Ni3Bi in I4/mmm by PET-OMat-S (machine-learned potential) => lowest zone-center optical phonon frequency (negative if imaginary) 90.44 cm-1
Ba2AgAuTe2F2 in P-4m2 by r2SCAN => formation enthalpy -2.15 eV atom⁻¹
C5H7N11O6 in P-1, at 0.5 GPa by r2SCAN+D3(BJ) (remark: doubtful) => harmonic mean of the directional hole effective masses 4.357 m0
Na2PdS2 in Cmc21 by PBEsol => harmonic mean of the directional hole effective masses 1.720 m0, Hill-averaged shear modulus GH 16.57 GPa, E_VRH 43.95 GPa, VRH Poisson's ratio 0.327, polycrystalline longitudinal sound velocity 4.200 km/s